Relaxed structures from a DFT study of the gas-phase protolysis TiI4 + CH3CH2OH → Ti(CH3CH2O)I3 + HI

They can include metastable forms and fragments. Learned potentials proposed many of the starting structures.

A free molecule (2 C, 5 H, 3 I, 1 O and 1 Ti atoms, singlet), relaxed in ωB97X-D3(BJ):
12
pbc="F F F"
Ti 1.829 0.054 -0.899
C -1.778 -0.144 0.265
H -1.889 0.634 -0.504
H -1.712 -1.122 -0.236
H -2.676 -0.137 0.903
C -0.546 0.109 1.113
H -0.59 1.089 1.614
H -0.414 -0.669 1.883
O 0.623 0.103 0.308
I 3.004 2.285 -0.98
I 3.457 -1.799 -0.363
I 0.693 -0.404 -3.104

The reactants' complex (2 C, 6 H, 4 I, 1 O and 1 Ti atoms, singlet), relaxed in ωB97X-D3(BJ):
14
pbc="F F F"
Ti 1.731 -0.944 1.023
I 1.975 1.545 1.483
I 0.219 -2.546 2.37
I 3.838 -1.67 2.202
I 2.422 -1.604 -1.323
C -1.804 1.213 -0.672
H -2.038 1.842 -1.545
H -1.656 1.866 0.202
H -2.673 0.562 -0.483
C -0.553 0.403 -0.945
H -0.654 -0.255 -1.822
H 0.32 1.049 -1.102
O -0.214 -0.413 0.199
H -0.913 -1.047 0.414
